[r2SCAN+rVV10] α-In2Se3 monolayer, at +2% biaxial strain, in a form that is polar, but stacked as AbBaC, on the polar form's lattice (remark: not checked against measurements): energy relative to the polar phase = 4.79 meV per 5-atom cell
[LDA] an α-In2Se3-type monolayer of In2S3, at +2% biaxial strain, in a form with sixfold metals and the middle anion moved along a lattice vector, on the polar form's lattice (remark: not checked against measurements): energy relative to the polar phase = 7.28 meV per 5-atom cell
[LDA] α-In2Se3-like monolayer Ga2S3, at -1% biaxial strain, in a form that is polar, but stacked as AbBaC, on the polar form's lattice (remark: not checked against measurements): energy relative to the polar phase = 10.31 meV per 5-atom cell
[r2SCAN+rVV10] α-In2Se3-like monolayer Ga2Se3, at -2% biaxial strain, in a form with sixfold metals and the middle anion moved along a lattice vector, on the polar form's lattice (remark: not checked against measurements): energy relative to the polar phase = 70.15 meV per 5-atom cell